Calculated properties

(Ta2O5)0.802(HfO2)0.198 glass | r²SCAN+rVV10 (remark: a learned potential made the glass) | harmonic heat capacity at 100 K: 0.127 J/g·K | harmonic heat capacity at 150 K: 0.184 J/g·K | harmonic heat capacity at 200 K: 0.229 J/g·K | harmonic heat capacity at 250 K: 0.263 J/g·K | harmonic heat capacity at 300 K: 0.289 J/g·K | harmonic heat capacity at 400 K: 0.323 J/g·K
P9Te40Se51 glass | r²SCAN+rVV10 (remark: a learned potential made the glass) | harmonic heat capacity at 500 K: 0.261 J/g·K | harmonic heat capacity at 600 K: 0.262 J/g·K
amorphous Si40Ge28W24Ti8 oxide | r²SCAN+rVV10 (remark: a learned potential made the glass) | harmonic heat capacity at 100 K: 0.195 J/g·K | harmonic heat capacity at 150 K: 0.286 J/g·K | harmonic heat capacity at 200 K: 0.359 J/g·K | harmonic heat capacity at 250 K: 0.417 J/g·K | harmonic heat capacity at 300 K: 0.465 J/g·K | harmonic heat capacity at 400 K: 0.535 J/g·K
Ge7Sb27Te66 glass | r²SCAN+rVV10 (remark: a learned potential made the glass) | harmonic heat capacity at 100 K: 0.172 J/g·K | harmonic heat capacity at 150 K: 0.188 J/g·K | harmonic heat capacity at 200 K: 0.195 J/g·K | harmonic heat capacity at 250 K: 0.198 J/g·K | harmonic heat capacity at 300 K: 0.200 J/g·K | harmonic heat capacity at 400 K: 0.202 J/g·K